DFT results

- Al0.83Sc0.17N in the wurtzite structure with 4.17% of its cations and 4.17% of its nitrogen atoms removed to form compensating vacancies, fully relaxed, one Al38Sc8N46 SQS, lowest unconstrained polarization switching pathway found for 48 f.u.: HSE06 on r2SCAN+rVV10 geometries (remark: not checked against measurements) switching barrier 45.6 meV per formula unit
- m-phase (P21/c) ZrO2 containing 6.25 at.% Y on a cation basis and compensating V_O on 1.56% of the O sites, with Y successively filling adjacent cation planes parallel to (001) of the polar phase, fully relaxed Zr30Y2O63 supercell: r2SCAN+rVV10 mean static permittivity (at fixed strain) 19.3, mean optical permittivity 4.79, lowest principal static permittivity (at fixed strain) 16.2, middle principal static permittivity (at fixed strain) 20.0, highest principal static permittivity (at fixed strain) 21.7
- monoanion [WF6]⁻ in water solution, doublet state, octahedral geometry: ωB97M-V/SMD//B3LYP-D4 with no outer waters HOMO energy -8.226 eV, LUMO energy (may be a diffuse state) -0.524 eV, continuum solvation energy -189.9 kJ/mol, dipole moment (about the center of mass) 0.00 D
- gas-phase reaction Mo(CO)5(CNMe) → Mo(CO)4(CNMe) + CO, CNMe: methyl isocyanide: a collision-limit estimate on ωB97M(2)//PBE0-D3(BJ) (remark: not checked against measurements) log10 of an upper bound on the high-pressure rate constant in s⁻¹ (200 °C) 1.0, log10 of an upper bound on the high-pressure rate constant in s⁻¹ (300 °C) 4.2, log10 of an upper bound on the high-pressure rate constant in s⁻¹ (400 °C) 6.4
- the reaction Ti(CH3)2* → Ti(CH3)* + CH3* on N/Ti-terminated TiN(100): RPBE//rev-vdW-DF2 (remark: this method puts whole depositions too far uphill) reaction energy (each species adsorbed separately) 1.23 eV
- gaseous GaBr2I, name: dibromoiodogallium: B2GP-PLYP-D3(BJ)//ωB97X-D3(BJ) (remark: not checked against measurements; probably a little low, as the bonds to iodine come out too short) vertical electron affinity 0.75 eV, anion vertical detachment energy 3.04 eV
- C-doped antipolar orthorhombic Pbca ZrO2 with 12.5% of the cation sites occupied by C, zero external stress, random alloy modelled by one Zr28C4O64 SQS: PBEsol (remark: not checked against measurements) energy relative to the monoclinic phase 68.5 meV per formula unit
- reaction Ru(cyclo[CH2CHCHCHCHCH])(CO)3* → Ru(CO)3* + cyclo[CH2CHCHCHCHCH]* on Ru/Si-terminated CsCl-type RuSi(110): RPBE//rev-vdW-DF2 (remark: only an estimate, as no saddle converged) activation barrier from the adsorbed reactant 0.22 eV